r²SCAN+rVV10 run on In2(C2O4)(SeO3)2·4H2O (space group P-1) finished: electron effective mass = 6.60 m₀
DFT-r2SCAN run on CuAuAl2Se4 (space group I-42m) finished: modulus of elasticity in shear = 18.1 GPa, Young's modulus of elasticity = 50.0 GPa, Poisson coefficient = 0.38, calculated density = 5.72 g/cm3, B = 70.2 GPa, A^U = 0.43
DFT-r2SCAN run on Hf4Ni2Ga5 (space group P2/m) finished: E_form = -0.5 eV atom⁻¹
DFT-r2SCAN run on YInSn (space group P3m1) finished: avg. Bader vol. (Y) = 18.5 Å³, avg. Bader vol. (In) = 29.5 Å³, avg. Bader vol. (Sn) = 34.3 Å³
DFT-r2SCAN run on La2Cu4Ga3Si (space group P-4m2) finished: volume per atom = 18 Å^3/atom
DFT-r2SCAN run on Zn2InGa2 (space group P4/mbm) finished: Zn-3d N(EF) per eV per Zn atom = 0.012, In-5s N(EF) per eV per In atom = 0.15, In-5p N(EF) per eV per In atom = 0.33, Ga-4s N(EF) per eV per Ga atom = 0.12, Ga-4p N(EF) per eV per Ga atom = 0.41
DFT-r2SCAN run on Pd4CuInP (space group P4/mmm) finished: absolute value of the nuclear quadrupole coupling constant of indium = 72.5 MHz, frequency of the uppermost In NQR line = 12.1 MHz, electric field gradient (EFG) Vzz at phosphorus nuclei = 1.39 ×10²¹ V/m², EFG asymmetry parameter η at the P site = 0.00
r²SCAN shifted to the HSE06 gap run on AcBeThN3 (space group P21/m) finished: n(589 nm) at 15° from c = 2.72, n(589 nm) at 26° from the a axis = 2.82, refractive index for 589 nm light polarised parallel to the b-axis = 2.87